Simulation summary

surface step CH₂CH* + O* → C₂H₂* + OH* on the (101̄5) face of ruthenium by optB88-vdW//rev-vdW-DF2 (remark: not checked against measurements) -> ΔE of reaction with adsorbates at infinite separation -0.23 eV
CHNH₂* → CHNH* + H* on Mo(110) by rev-vdW-DF2 (remark: not checked against measurements) -> ΔE of reaction with adsorbates at infinite separation -1.14 eV